Simulation summary

Ru3CoNiAl5 (P4mm), neutral N interstitial, 40-atom cell, from the pure elements / r2SCAN-L (remark: doubtful: it includes the strain energy of another functional's geometry) / formation energy: 0.97 eV
MnFeGa (I4mm) / PBEsol+DMFT / largest lasting moment of a d shell in the paramagnet: 0.720 μB / largest instantaneous moment of a d shell: 2.170 μB
(001)-oriented HfAs surface (Cmcm, orthorhombic), 17.5 Å thick / optB86b-vdW / density of states within about 0.2 eV of the Fermi level: 0.423 states/eV per atom
(11-20)-oriented Ru2NiCu5 surface (P3m1, trigonal), 3.9 Å thick / DFT-HSE06 / magnetic moment: 0.46 μB/atom
LiH2N, Ni(Li) defect in a sheet, 8.33% Ni-doped / DFT-PBEsol (remark: doubtful) / electron affinity: 2.66 eV
Mg6CdZnS8 (P4/mmm, tetragonal), neutral Va(Mg) defect (site 2 of 3), cell size N_atoms = 32 / DFT-HSE06 (remark: doubtful: the moment doesn't fit the electron count, so bands are partly filled on this k-mesh) / theoretical widest gap near the Fermi level: 0.970 eV / theoretical gap between filled and empty levels: 0.000 eV / net spin moment of the cell: 1.5 μB / largest spin moment on one atom: 0.175 μB
(0001)-oriented TiAu3Zn3 surface (R-3, rhombohedral), 12.0 Å thick / DFT-PBEsol / mean distance to the nearest neighbour: 2.514 Å / distance between the film's outermost nuclei: 9.952 Å / shortest distance between two atoms: 2.493 Å
(100)-oriented MgIrGe surface (P4/nmm, tetragonal), 8.2 Å thick / BLYP (remark: doubtful: it includes the strain energy of another functional's geometry) / surface energy: 0.80 J/m2
In4AlPSb4 (Imm2) / MACE-MPA-0 (machine-learned potential) / elastic Debye temperature: 204.2 K
FePdNi2N (P4/mmm, tetragonal) / HISS / largest spin moment on one atom: 3.068 μB
SrGe2 (strontium digermanide) (R-3m, rhombohedral), (11-20) slab, 8.2 Å thick / DFT-r2SCAN / surface energy: 0.73 J/m2
In5Al3As2Sb6 (Pm, monoclinic), Te(Sb) defect (site 1 of 6), site fraction 1/12 / SOGGA / theoretical gap between filled and empty levels: 0.000 eV
PdAu5In2 (Pbam, orthorhombic) / DFT-r2SCAN / density of states within about 0.4 eV of the Fermi level: 0.347 states/eV per atom
(100)-oriented Sr2CdPAs surface (Cmc21, orthorhombic), 8.7 Å thick / DFT-PBEsol / theoretical band gap: 0.48 eV
Sc4RuPd3 (P4/mmm, tetragonal) / DFT-HSE06 / density of states within about 0.2 eV of the Fermi level: 0.445 states/eV per atom
(110)-oriented HfTiCu surface (P4/mmm, tetragonal), 8.6 Å thick / PET-MAD-S 1.6 (machine-learned potential) / surface energy: 2.09 J/m2